DFT results

Formula	Space group	Case	Method	Remark	Result
Mg2Nb2Sc	I4/mmm	-	PBEsol	-	lowest optical phonon at the zone centre (negative if imaginary) 78.85 cm⁻¹
Ru3CuPtNi7	Pmmm	-	PBEsol	-	lowest optical phonon at the zone centre (negative if imaginary) 89.78 cm⁻¹
C13H16Ru	P-1	-	rVV10	-	lowest optical phonon at the zone centre (negative if imaginary) 35.49 cm⁻¹
CdHgZn2S4	I-42m	-	MACE-MPA-0 (machine-learned potential)	-	lowest optical phonon at the zone centre (negative if imaginary) 50.99 cm⁻¹
Pt2Pb5	R-3m	-	PET-OMAD-S (machine-learned potential)	-	lowest optical phonon at the zone centre (negative if imaginary) 33.15 cm⁻¹
CaZn2O3	P3m1	-	rigid-ion Morse (force field)	-	lowest optical phonon at the zone centre (negative if imaginary) 43.56 cm⁻¹
CsCrSb2S7	C2	-	SevenNet-l3i5 (machine-learned potential)	-	lowest optical phonon at the zone centre (negative if imaginary) 21.93 cm⁻¹
Ba2OsCoO6	Fm-3m	-	MACE-MPA-0 (machine-learned potential)	not the ground state	lowest optical phonon at the zone centre (negative if imaginary) 96.59 cm⁻¹
Hg4STe3	P-43m	-	PBEsol	-	lowest optical phonon at the zone centre (negative if imaginary) 13.00 cm⁻¹
Li3GdSb2	P-3m1	-	PET-OMat-S (machine-learned potential)	-	lowest optical phonon at the zone centre (negative if imaginary) 87.98 cm⁻¹
NpAl3	Pm-3m	+3% uniaxial strain along [110]	r2SCAN	not the ground state; doubtful	lowest optical phonon at the zone centre (negative if imaginary) 158.5 cm⁻¹
TiCu2Al	P4/mmm	-	r2SCAN	-	lowest optical phonon at the zone centre (negative if imaginary) 147.6 cm⁻¹
IrPTe	Pmn2_1	-	MACE-MPA-0 (machine-learned potential)	-	lowest optical phonon at the zone centre (negative if imaginary) 86.64 cm⁻¹
In2MoWN6	R3	-	PBEsol	-	lowest optical phonon at the zone centre (negative if imaginary) 128.4 cm⁻¹; mean electronic relative permittivity 12.31; onset of strong absorption (10 per μm) 1.878 eV; reflectance at 589 nm 45.79 %; refractive index at 589 nm 4.924; refractive index at 193 nm 1.889
AuCoS2	P2/c	-	PBEsol	-	lowest optical phonon at the zone centre (negative if imaginary) 57.06 cm⁻¹
Lu2Re2C3	C2/m	-	SevenNet-l3i5 (machine-learned potential)	-	lowest optical phonon at the zone centre (negative if imaginary) 99.42 cm⁻¹
Sr2Ca2Sb2S	I4/mmm	-	PET-OMAD-S (machine-learned potential)	-	lowest optical phonon at the zone centre (negative if imaginary) 48.87 cm⁻¹
C13H10N4S5	C2	pressure: 2 GPa	r2SCAN+D3(BJ)	-	lowest optical phonon at the zone centre (negative if imaginary) -35.37 cm⁻¹
Ti4Si2SnPb	P2/m	-	MACE-MPA-0 (machine-learned potential)	-	lowest optical phonon at the zone centre (negative if imaginary) 38.59 cm⁻¹
carbon disulphide	Pnma	pressure: 0.5 GPa	HSE06+D3	-	lowest optical phonon at the zone centre (negative if imaginary) 27.90 cm⁻¹
Fe3Si2	R-3m	-	MACE-MPA-0 (machine-learned potential)	-	lowest optical phonon at the zone centre (negative if imaginary) 96.47 cm⁻¹
Ti2Pt3	Cmcm	-	PET-MAD-S 1.6 (machine-learned potential)	-	lowest optical phonon at the zone centre (negative if imaginary) 56.39 cm⁻¹
urea phase I (CH4N2O)	-	pressure: 4 GPa	CHGNet 0.3.0+D3(BJ) (machine-learned potential)	-	lowest optical phonon at the zone centre (negative if imaginary) -90.69 cm⁻¹
PbGe2SSe2	P3m1	-	PBEsol	-	lowest optical phonon at the zone centre (negative if imaginary) -41.42 cm⁻¹
MgCdSeTe	P3m1	-	PBEsol	-	lowest optical phonon at the zone centre (negative if imaginary) 35.10 cm⁻¹
SrMoF6	R-3	-	CHGNet 0.3.0 (machine-learned potential)	-	lowest optical phonon at the zone centre (negative if imaginary) 26.39 cm⁻¹
TiCrIr6	P4/mmm	-	SevenNet-l3i5 (machine-learned potential)	-	lowest optical phonon at the zone centre (negative if imaginary) 72.33 cm⁻¹
C10H4F3NO2S	P2_1/c	pressure: 6 GPa	rVV10	-	lowest optical phonon at the zone centre (negative if imaginary) 28.97 cm⁻¹
LiUO3	R-3c	-	SevenNet-l3i5 (machine-learned potential)	-	lowest optical phonon at the zone centre (negative if imaginary) -113.5 cm⁻¹
lead zinc tungstate	I4/m	-	MACE-MPA-0 (machine-learned potential)	-	lowest optical phonon at the zone centre (negative if imaginary) -62.32 cm⁻¹
LaRhIn4Si2	P4/mmm	-	PBEsol	-	lowest optical phonon at the zone centre (negative if imaginary) 50.21 cm⁻¹
InAuSb	F-43m	-	SevenNet-0 (machine-learned potential)	-	lowest optical phonon at the zone centre (negative if imaginary) 68.41 cm⁻¹